Computed values

intermetallic LaAuSn (space group P6₃mc, no. 186) by r2SCAN meta-GGA (remark: without LO-TO splitting) → highest optical phonon frequency at Γ 153 cm^-1
potassium platinum carbide K₂PtC₂ (space group P3̄m1, no. 164), temp. 300 K by r2SCAN meta-GGA → third-order anharmonic force in classically sampled thermal configurations as a percent of the harmonic force 17, percentage of the inverse lifetime of heat-carrying phonons due to four-phonon collisions 22, percent of lattice heat conduction due to interband phonon tunneling 2
Ga₄SnSb₂Te (space group I4̄2m, no. 121), temp. 300 K by r2SCAN+rVV10 → lattice thermal conductivity κ_L of an individual 100 nm crystallite along the a axis 6.1 W m⁻¹ K⁻¹, single-grain lattice thermal conductivity κ_l (b axis, 100 nm grain) 6.1 W m⁻¹ K⁻¹, κ_L along c in a single 100 nm grain 5.0 W m⁻¹ K⁻¹
Ca2CuO3 (space group Immm) by r2SCAN meta-GGA → F_vib(50 K) 56 meV per atom, F_vib(100 K) 55 meV per atom, F_vib(200 K) 46 meV per atom, F_vib(298 K) 29 meV per atom, F_vib(600 K) -63 meV per atom, F_vib(1000 K) -241 meV per atom
filled skutterudite ThRu₄P₁₂, valence-band holes by r2SCAN + SOC (remark: The undoped crystal's own electrons and holes change the coefficient by 10 μV/K or more up to 10¹⁸ per cm³ at 300 K, up to 10¹⁹ at 600 K and up to 10²⁰ at 900 K, and the second set's often at heavier doping and lower temperature too. Those values hang on the gap, and on giving electrons and holes the same relaxation time. r2SCAN usually makes a gap too narrow. HSE06 gives these bands a gap of 0.37 eV) → thermopower at 900 K for a doping level of 1e+18 cm⁻³ 62 uV/K, thermopower at 900 K for a doping level of 1e+19 cm⁻³ 75 uV/K, thermopower at 900 K for a doping level of 1e+20 cm⁻³ 100 uV/K
Ce₃(BO₃)₂Cl₃ (space group P6₃/m, no. 176) by r2SCAN+U → total magnetic moment per atom 0.2 μ_B/atom
silver manganese tin sulfide Ag₂MnSnS₄ (space group Pmn2₁, no. 31) by r2SCAN and PBEsol+U → maximum polar LO phonon wavenumber 360 cm^-1
yttrium cobalt boride YCo₄B₄ (space group P4₂/nmc, no. 137) by r2SCAN meta-GGA → single-axis rms displacement u_rms (Y, 298 K) 0.059 angstrom, single-axis rms displacement u_rms (Co, 298 K) 0.061 angstrom, single-axis rms displacement u_rms (B, 298 K) 0.076 angstrom